| Crystal | Space group | Theory | Volume [Å³ per atom] |
|---|---|---|---|
| rhombohedral Mo2Ti2C3N | R-3m, No. 166 | r2SCAN | 10 |
| monoclinic CuSnZn2O4 (copper tin zinc oxide) | P2/m, No. 10 | r2SCAN | 13 |